First-principles data

When colquiriite LiCaAlF$_6$ is calculated with HSE06, the calculated band gap is 10.2 eV. Measurements on it find an optical gap of 10.7 eV (optical absorption edge).
We ran r2SCAN+SOC on C$_{15}$H$_{14}$N$_4$O$_6$ (space group P$\bar{1}$) and found that its valence spin splitting is 0.00 meV, its valence spin splitting coefficient α is 0.00 eV Å, its conduction spin splitting is 0.00 meV and its conduction spin splitting coefficient α is 0.00 eV Å.
We ran r2SCAN+SOC on Ra$_2$Al$_2$O$_5$ (space group Ima2) and found that its valence spin splitting is 55 meV and its conduction spin splitting is 0.00 meV.
We ran r2SCAN on Rh$_3$Zn$_2$ (space group P4/mmm) and found that its energy of formation is -0.3 eV/atom.
We ran r2SCAN+rVV10 on C20H16N4O4 (space group P-1) and found that its energy above hull is 234 meV/atom, its cohesive energy is 5.21 eV/atom and its density is 1.60 g/cm³.
When Mg$_5$RhAg$_4$ (space group P4/mmm) is calculated with r2SCAN, the unscreened plasma energy of free electrons is 6.76 eV, the least unscreened plasma energy over polarisations is 6.48 eV, the lowest plasmon is 8.00 eV, the plasmonic quality −ε1/ε2 at 633 nm is 0.93, the sunlight absorbed by an opaque piece is 21 % and the daylight through a 10 nm film is 27 %.
When Al$_2$VO$_4$(OH)$_3$ (space group C2/m) is calculated with r2SCAN, the nearest neighbours (O–H) is 0.96 Å, the nearest neighbours (V–O) is 1.69 Å and the nearest neighbours (Al–O) is 1.77 Å.
When A-site-ordered perovskite Cu₃ErFe₄O₁₂ is calculated with r2SCAN+U shifted to the HSE06 gap, the direct absorption at 589 nm is 4.0 per μm and the efficiency of an ideal solar cell 0.5 μm thick by direct absorption is 21.7 %.
When Ra$_6$Po$_5$ (space group C2/m) is calculated with r2SCAN+rVV10, the electrons per atom (filled shells, Po 6p) is 5.4 and the band centre from the valence band top (filled shells, Po 6p) is -2.83 eV.
When C$_{10}$H$_{11}$ClN$_2$O$_2$S (space group P$\bar{1}$) is calculated with r2SCAN+rVV10, the bulk modulus is 12 GPa.
When LaRh$_2$P$_2$ (space group I4/mmm) is calculated with r2SCAN, the nearest neighbours (Rh–P) is 2.34 Å and the nearest neighbours (La–P) is 3.15 Å.
We ran r2SCAN+rVV10 on La4SbAs2Te (space group P2/m) and found that its calculated band gap with spin-orbit coupling is 0.00 eV.